DFT results

At the DFT (PBEsol) level, a (001)-oriented rock-salt MgO/BeO superlattice (7/1 cation-layer stacking, stress-free) (remark: not checked against measurements) shows an E − [0.875 E(rs-MgO) + 0.125 E(wz-BeO)] of 144.4 meV per formula unit.